First-principles data

When full-Heusler MnCo2Ge (+1% biaxial strain parallel to (111)) is calculated with hybrid DFT (HSE06), the net magnetization is 1.47 μ_B/atom. In the lab, unstrained MnCo2Ge (Fm-3m) shows a saturation moment per atom of 1.27 μB (magnetisation measurement).
We ran r²SCAN-L on FePt2Ni (space group P4/mmm, #123) (sheared by +4.5% between the [110] and [001] axes) and found that its net magnetization is 1.21 μ_B/atom.
When Ti2Cr2C3 (space group R-3m, #166) (fixed Ti2Mo2C3 cell) is calculated with hybrid DFT (HSE06) (remark: doubtful: the cells may be in different spin or electronic states, so their differences needn't come from the stated change), the net magnetization is 0.69 μ_B/atom.
When TiFe2Al (space group P4/mmm) (-2.25% biaxial strain in the (100) plane) is calculated with DFT (r2SCAN), the net magnetization is 0.19 μ_B/atom. Measurements on unstrained TiFe2Al (phase not stated) find a saturation moment per atom of 0.0275 μB (4.2 K).
We ran r²SCAN+rVV10 on CoCuSn (space group I4mm, #107) (pressurized to 8 GPa) and found that its net magnetization is 0.26 μ_B/atom.
We ran r²SCAN+D3(BJ) on C12H24MnN6O2S4 (space group P2_1/c, #14) and found that its net magnetization is 0.10 μ_B/atom.
When AlVNb2O8 (space group Cm) (spins alternating (110) planes) is calculated with DFT (PBEsol), the net magnetization is 0.00 μ_B/atom.
We ran hybrid DFT (HSE06) on BaCeCo2O6 (space group P4/mmm, #123) (remark: doubtful) and found that its net magnetization is 0.00 μ_B/atom.
When CrCo2PtN (space group P4/mmm, #123) is calculated with DFT-LDA, the net magnetization is 0.30 μ_B/atom.
When NiPd5Cd2 (space group I4/mmm, #139) is calculated with MVS, the net magnetization is 0.15 μ_B/atom.
When GdMn2Si2 (space group I4/mmm, #139) (+1.6% biaxial strain parallel to (001)) is calculated with PBEsol+SOC, the net magnetization is 2.07 μ_B/atom. Measurements on unstrained GdMn2Si2 (ThCr2Si2 type, I4/mmm) find a saturation moment per atom of 0.874 μB (powder, 4.2 K, at 20 kOe, Faraday method).
We ran DFT (PBEsol) on Ba2CoOsO6 (space group P4/mmm, #123) (P4/mmm ordered phase, 33% dissimilar pairs) and found that its net magnetization is 0.30 μ_B/atom.
We ran DFT-LDA on NpAsS (space group P4/nmm, #129) (+1.5% biaxial (001) strain at constant perpendicular cell length) and found that its net magnetization is 1.21 μ_B/atom.
When Ti2NbCu6Al3 (space group P4/mmm, #123) (-1.5% biaxial (001) strain at constant perpendicular cell length) is calculated with DFT (PBEsol), the net magnetization is 0.08 μ_B/atom.
We ran hybrid DFT (HSE06) on VF3 (space group Pm-3m, #221) (90-degree spiral spin configuration) and found that its net magnetization is 0.00 μ_B/atom.
When KVSe2O8 (space group C2/m, #12) is calculated with hybrid DFT (HSE06), the net magnetization is 0.17 μ_B/atom.